Ge(001)-(2×1)-H surface, reaction GeH3SiH3(g) + H* → GeH3* + SiH4(g) (exchange with a surface group; the molecule's Ge atom gives one of its own H atoms to the leaving group, and takes the surface's) at a surface Ge atom, 2.56 nm² cell; r2SCAN+rVV10; interatomic distance of the newly created Ge-Ge bond in the reaction product: 2.42 angstrom; bond distance of the new Ge-H bond in the product state: 1.53 angstrom
CuAu-I ordered In0.5Ga0.5As, Te on the As site (TeAs), In and Ga in alternate (001) planes (the real alloy is mostly random), charge +1, atom: Ga with 3 As at 2.44 to 2.45 Å and 1 Te at 2.73 Å, 2.7 Å from the defect; PBEsol ΔSCF on r2SCAN geometries (remark: such values missed their lab check, which had only other elements; one k-point can split like atoms by about 0.3 eV); ΔBE(Ga 2p) vs. defect-free bulk: 0.40 eV
cubic diamond (carbon), Al-Sn pair (AlC–SnC), charge 0, spin 1/2, about Cs symmetry, nucleus: C with 2 C at 1.45 Å, 1 Al at 1.76 Å and 1 Sn at 2.13 Å, with the most spin; DFT-HSE06; isotropic HFCC for ¹³C: 131 MHz; anisotropic ¹³C HFC A_aniso (A∥ = A_iso + 2A_aniso): 45.4 MHz; net spin within the atom's Voronoi cell: 0.388 electrons; site-projected net spin of s character (PAW sphere): 0.026 electrons; p-projected spin magnetization within the atom's PAW sphere: 0.250 electrons
single Al adatom at an A step (with a square microfacet) of Mg(0001); r2SCAN+rVV10 (remark: this method missed its lab check on barriers; the adatom is metastable, as it's lower once it enters or rearranges the surface); Ea for hopping on the upper terrace: 0.066 eV; energy barrier for hops parallel to the step, at its lower edge: 0.533 eV; Ea for step descent by hopping (initial state at the upper step edge): 0.419 eV; ΔEES for the hopping mechanism, ETS(descent) − ETS(terrace): 0.353 eV; step-descent barrier by exchange, from the upper step edge: 0.108 eV; saddle-point energy for step descent by exchange relative to the terrace-diffusion saddle point: 0.042 eV